Zn₃Ta in Pm3̄m, no. 221
functional: DFT-r2SCAN
E_f: -0.1 eV/atom

Mn₃NiZn₂O₈ in C2/m, no. 12
functional: DFT-r2SCAN
E_f: -1.8 eV/atom

CsIF₆ in R3̄, no. 148
functional: DFT-PBE
E_f: -2.0 eV/atom

SnAgTe₂ in Pmmn, no. 59
functional: DFT-r2SCAN
E_f: -0.2 eV/atom

RbMnVO4 in P63
functional: r2SCAN+U
E_f: -2.3 eV/atom

O3-NiO₂
functional: r2SCAN+U
E_f: -0.7 eV/atom

WCr₂MnO₈ in Imm2, no. 44
functional: r2SCAN+U
E_f: -2.2 eV/atom

CsClF2 in R-3m
functional: r2SCAN+rVV10
E_f: -1.9 eV/atom

Co₄CeB₄ in P4₂/nmc, no. 137
functional: DFT-r2SCAN
E_f: -0.4 eV/atom

Al₄BaS₇ in Fmm2, no. 42
functional: r2SCANh
E_f: -1.5 eV/atom

CsBiHf2O6 in Pmc21
functional: DFT-PBEsol
E_f: -2.7 eV/atom

Bi₂PtTi₅ in I4/mcm, no. 140
functional: DFT-PBE
E_f: -0.4 eV/atom